Simulation summary

* the gas-phase reaction CH3CH2NH2 → C2H5 + NH2: a collision-limit estimate on CCSD(T)//PBE0-D3(BJ) with Lindemann falloff (remark: not checked against measurements) log10(k_max / s⁻¹) at 300 °C in 100 Pa N2, with k_max an upper bound on the rate constant -13.1